Calculated properties

compound  symmetry  system  functional  remark  energy of substitution [eV]
hexagonal Hf₄GaGeC₂  P6̄m2  Zr on the Hf site (Zr_{Hf}) (site 2 of 2), 1/16 substitution  r2SCAN  -  0.00
cubic Mg₃N₂  Ia3̄  Cr on the Mg site (Cr_{Mg}), 1/24 substitution  HSE06  -  1.34
wurtz-stannite Ag₂CdGeS₄  -  Pb on the Ge site (Pb_{Ge}), 1/4 substitution  r2SCAN  -  1.05
tetragonal Ti₁₂ZnGa₃  P4/mmm  Ge on the Ga site (Ge_{Ga}) (site 2 of 2), 1/6 substitution  MACE-MPA-0 (machine-learned potential)  -  -0.40
Ag5Sn2  P-1  Zn substituting for Ag (next to 8 Ag and 4 Sn), 1 in 20  PBEsol  -  0.12
trigonal Sc₆PtSn₂  P31m  Cd on the Sn site (Cd_{Sn}), 1/12 substitution  r2SCAN+SOC  doubtful: it includes the strain energy of another functional's geometry  1.27
Hf2Zr3C2N3  R3m  F substituting for C (next to 3 Hf and 3 Zr), 1 in 8  r2SCAN  doubtful  -1.59
tetragonal Ca₂Ru₂O₇  I4₁/amd  Se on the Ru site (Se_{Ru}), 1/8 substitution  r2SCAN+rVV10  -  1.42
cubic Lu₃TlC  Pm3̄m  Sr on the Lu site (Sr_{Lu}), 1/24 substitution  PBEsol  -  1.93
tetragonal Zn₂SiO₄  I4̄2d  C on the Zn site (C_{Zn}), 1/8 substitution  LDA  doubtful: it includes the strain energy of another functional's geometry  7.13
A15 Mo₃Si  -  Pd on the Si site (Pd_{Si}), 1/8 substitution  SevenNet-0 (machine-learned potential)  -  1.58
monoclinic ordered Hg₀.₃₇₅Zn₀.₆₂₅S₀.₅Te₀.₅  Pm  Cl on the Te site (Cl_{Te}) (site 4 of 4), 1/8 substitution  r2SCAN+SOC  -  0.10
cubic TaFe₂Sn  Fm3̄m  Sb on the Sn site (Sb_{Sn}), 1/8 substitution  r2SCAN  not the ground state  0.10
MoNi2Si3  R3m  As substituting for Si (site 2 of 3), 1 in 12  PBEsol  -  0.80
orthorhombic ZrMo₂ReS₈  Pmm2  In on the Mo site (In_{Mo}) (site 2 of 2), 1/4 substitution  HSE06+D3(BJ)  -  3.34
tetragonal ZrCuGaGe  P4/nmm  Zn on the Cu site (Zn_{Cu}), 1/8 substitution  PET-OMAD-S (machine-learned potential)  -  -0.04